First-principles data

| Crystal | Symmetry | System | Theory | Surface energy [J m⁻²] |
|---|---|---|---|---|
| PdNiGeSi | Pmc21 | (010) surface, 17.7 Å film | PET-OMat-S (machine-learned potential) | 1.3 |